Calculated properties

When an O atom (bonded to 2 In and 1 Ga; 3.01 Å from the defect) at an O vacancy (charge 0; the missing O was bonded to 3 In and 1 Ga; nearest metals Ga at 1.6 Å, In at 2.0 Å, In at 2.6 Å, In at 2.6 Å and In at 3.6 Å) in a-In–Ga–Zn–O with cation ratio In:Ga:Zn = 3:2:1 is calculated with LAK on r2SCAN geometries (remark: such values missed their lab check; a learned potential made the glass), the ¹⁷O quadrupolar coupling constant C_Q is 5.50 MHz.
When the reaction [CH3][N]1[SiH]2[N]([CH3])[C]12[CH3]* → [CH3][N]1[Si]2[N]([CH3])[C]12[CH3]* + H* on Ni(111) is calculated with rev-vdW-DF2 (remark: this method missed its lab check; it probably has a faster way to split), the forward activation barrier from the adsorbed reactant is 0.02 eV and the transition-state energy relative to the gas-phase reactant is -3.59 eV.
We ran HSE06 + one-dimensional multiphonon theory on Hg on Ti's site in tetragonal SrTiO3 (I4/mcm) (net spin 1 μB at charge -1 and 0 μB at charge -2) (remark: one charge is never the lowest (negative U); the carrier changes its orbital on the way; depends on the cell's size; may include a distortion of the host itself; from an extrapolated curve; other routes probably dominate; such values missed their lab check badly, and real capture can be far faster) and found that its hole capture cross section by direct multiphonon emission at 300 K for the defect in charge state -2 is 5.6e-15 cm², its hole capture cross section by direct multiphonon emission at 150 K for the defect in charge state -2 is 1.1e-14 cm², its hole capture cross section by direct multiphonon emission at 450 K for the defect in charge state -2 is 3.7e-15 cm², its hole trapping coefficient at 300 K via direct multiphonon emission, trap charge state -2 prior to capture is 3.7e-08 cm³/s and its thermal activation energy of σ$_{p}$ near 300 K, hole capture by the defect in charge state -2 is -0.03 eV.
We ran HSE06-D3(BJ)//r2SCAN+rVV10 on the reaction SiF4(g) → SiF3* + F* (dissociative adsorption) at neighbouring atoms of two dimers in one row (bare Si and bare Si) on otherwise H-covered Si(001)-2×1 (2.36 nm² cell) (remark: r2SCAN+rVV10 missed its lab check on barriers) and found that its activation energy from the adsorbed state is 0.48 eV, its E$_{TS}$ relative to separated reactants is 0.19 eV, its reverse activation energy is 2.34 eV and its ΔE‡_overall, largest rise from any state to a subsequent one is 0.48 eV.
We ran LC-ωPBE-D3(BJ)/SMD//B3LYP-D4 on aqueous H$_{2}$O$_{2}$/HF oxidation of the corner Si(OH)-Si bond on an H-terminated Si10 cage representing Si(111) (stepwise oxidation mechanism, with 3 additional explicit waters, etchant as a preformed complex at 1 M) (remark: this method missed its lab check) and found that its Gibbs free energy of association of the separated reactants into the reactant complex at 25 °C is 17.7 kJ/mol, its ΔG‡(TS1) relative to separated reactants (Si–O formation + 3 H transfers, 25 °C) is 98.3 kJ/mol, its G$_{rel}$ of the intermediate (adduct, 25 °C, separated reactants as reference) is 98.2 kJ/mol, its Gibbs free energy of TS2 (Si–O bond formation, Si–Si and O–O bond cleavage, 3 H transfers) relative to the separated reactants at 25 °C is 125.5 kJ/mol and its Gibbs free energy change from the separated reactants to the product complex at 25 °C is -479.3 kJ/mol.
We ran HSE06 on r2SCAN geometries on As-site P at the 30° Ga-core Shockley partial in gallium(III) arsenide (F-43m) (Burgers vector 1/6⟨112⟩, line along ⟨110⟩, glide plane (111), core structure: glide set, with its core atoms paired along the line, one defect per 16.0 Å of line) (remark: the same calculation in r2SCAN missed its lab check in Si) and found that its E$_{b}$ to the dislocation (E$_{b}$ > 0 attractive), E$_{F}$ − E$_{VBM}$ = 0.42 eV is 0.10 eV and its E$_{b}$ to the dislocation (E$_{b}$ > 0 attractive), E$_{F}$ − E$_{VBM}$ = 1.27 eV is 0.08 eV.
We ran HSE06 on r2SCAN geometries on an O atom (bonded to 2 In and 1 Ga at 1.86 to 2.10 Å) in a-In–Ga–Zn–O with cation ratio In:Ga:Zn = 1:4:1 (quenched, defect-free, sample ID 8) (remark: such values missed their lab check; a learned potential made the glass) and found that its ¹⁷O quadrupolar coupling constant C_Q is 6.81 MHz.
When an ordered monolayer of the carboxylic acid C7H5F9O2 (R-COOH → RCOO* + ½ H2, R = 1H,1H,2H,2H-perfluorohexyl) on bare Rh(111) surface (Γ = 2.68 molecules nm⁻², 1/cell) is calculated with rev-vdW-DF2 (remark: not checked against measurements), the reaction energy per molecule relative to the uncoated surface and gas-phase molecules (negative = favorable) is -1.25 eV, the grafting energy per unit area from the vapour onto the ungrafted surface (negative = favourable) is -3.3 eV/nm² and the work function of the bare surface is 5.46 eV.
We ran a mean-field microkinetic model on RPBE//rev-vdW-DF2 (worse than guessing on published processes) on thermal ALD of MoSi2 on Mo/Si-terminated tetragonal MoSi2(110) from MoCl5, then SiH4 (doses: 10 Pa for 2 s then 100 Pa for 10 s, with 5 s purges) (remark: this model missed its lab check; some by-products' volatility is assumed; etching; that may be false, as this functional puts deposition too far uphill; the amount may depend on the film's assumed reach; etching may be this functional's error) and found that its net growth per cycle (GPC) of Mo at 400 °C is -0.27 atoms/nm² and its net growth per cycle (GPC) of Si at 400 °C is -0.54 atoms/nm².
We ran harmonic transition-state theory on r2SCAN+rVV10//rev-vdW-DF2 on the reaction Al(Cp)* → Al* + (Cp)* on Al-terminated NiAl(100) (remark: the same calculation in rev-vdW-DF2 missed its lab check on barriers; an adsorbate's ring lies on the surface, and has nearly left its metal; the barrier may be far too high, as the path may not begin at the reactant's lowest pose) and found that its lg(k$_{fwd}$/s⁻¹) at 200 °C is 6.8, its lg(k$_{fwd}$/s⁻¹) at 300 °C is 7.9 and its lg(k$_{fwd}$/s⁻¹) at 400 °C is 8.8.
When a Cd$_{Sn}$ center in tetragonal rutile stannic oxide (net magnetization 3 μB (q = +1), 2 μB (q = 0), metastable geometry for q = 0) is calculated with DD-r2SCAN, the E(0/+) - E$_{VBM}$ is 0.95 eV and the E$_{CBM}$ - E(0/+) is 3.04 eV.
We ran RPBE//r2SCAN+rVV10 on the ligand transfer F* + SOCl2 → Cl* + SOFCl, which hands Cl to a top In atom (originally bonded to 6 F) on InF$_{3}$(01-12) (A = 1.17 nm² per surface cell) (remark: not checked against measurements) and found that its ΔE$_{ads}$ before reaction (negative if bound) is 0.24 eV, its net reaction energy including product desorption, relative to the separated reactants is -0.20 eV, its ΔE$_{rxn}$ (separated reactants → adsorbed products, before desorption) is 0.30 eV and its reaction energy of the product desorption step is -0.50 eV.
We ran LAK on r2SCAN geometries on InAlP$_{2}$:Se (space group P-4m2) with Se substituting 6.25% of P, [Se_P] = 1.4×10²¹ cm⁻³ (chemically ordered alloy, periodic neutral impurities, r2SCAN lattice of the undoped host, spin-orbit coupling neglected) (remark: not checked against measurements; the sampled k-points may miss some valleys) and found that its Fermi level position with respect to the conduction band edge (E$_{F}$ − E$_{c}$) is 0.353 eV.
We ran LAK on r2SCAN geometries on an O atom (bonded to 1 In and 2 Ga; 2.30 Å from the defect) at interstitial H (charge +1; as a hydroxyl; nearest metals Ga at 2.3 Å, Ga at 2.6 Å, In at 2.6 Å, In at 3.0 Å and Ga at 3.0 Å) in a-In–Ga–Zn–O with cation ratio In:Ga:Zn = 2:3:1 (remark: such values missed their lab check; a learned potential made the glass) and found that its ¹⁷O quadrupolar coupling constant C_Q is 5.49 MHz.
We ran optB86b-vdW on r2SCAN geometries on Al diffusion via vacancies in iridium monosilicide (Pnma) (replacing silicon, paired with a silicon vacancy, b the shortest and c the longest axis) (remark: the same calculation in r2SCAN missed its lab check) and found that its activation energy of diffusion at a fixed vacancy concentration is 1.02 eV.
When a Mn$_{Mg}$ center in magnesium zinc selenide MgZnSe$_{2}$ (P-4m2) (ordered alloy) is calculated with r2SCAN+rVV10 with HSE06 band edges (remark: such peaks were too low in GaN; this method missed its lab check on levels), the emission peak energy for radiative electron capture in charge state +1 is 2.33 eV.